We ran HISS on an O vacancy with added NH near the interface of orthorhombic HfO₂(100) on amorphous SiO₂ (depth into orthorhombic HfO₂ from interface 1: 0.3 Å) (remark: one site in one model; a metastable level in HSE06; a nearby site is lower; a lower state of another sort isn't counted; includes a wider rearrangement of the stack; its depth differs with its charge; the same calculation in HSE06 missed its lab check) and found that its (+2/+1) charge transition level above the VBM of orthorhombic HfO₂ is 2.68 eV.